Within r²SCAN+rVV10, (Ta2O5)0.574(HfO2)0.361(Nb2O5)0.066 glass (remark: a learned potential made the glass) is found to have a mass density of 7.512 g cm⁻³, a modulus of elasticity in tension of 92.363 GPa, a mean coordination of the cations of 5.689, a mean nearest-neighbour bond distance of 1.990 Å and a per-atom formation energy of -3.137 eV per atom.
Within r²SCAN+rVV10, (SnO2)0.695(Ga2O3)0.198(GeO2)0.108 glass (remark: a learned potential made the glass) is found to have a mass density of 6.004 g cm⁻³, a modulus of elasticity in tension of 121.245 GPa, a mean coordination of the cations of 5.403, a mean nearest-neighbour bond distance of 2.002 Å and a per-atom formation energy of -1.802 eV per atom.
(SiO2)0.689(BaO)0.219(B2O3)0.093 glass was studied in r²SCAN+rVV10 (remark: a learned potential made the glass), where its mass density equals 3.105 g cm⁻³, its modulus of elasticity in tension equals 49.223 GPa, its mean coordination of the cations equals 4.532, its mean nearest-neighbour bond distance equals 1.989 Å and its per-atom formation energy equals -2.989 eV per atom.
amorphous Co55B19P18Zr8 was studied in DFT (r2SCAN) (remark: a learned potential made the glass), where its mass density equals 7.33 g cm⁻³.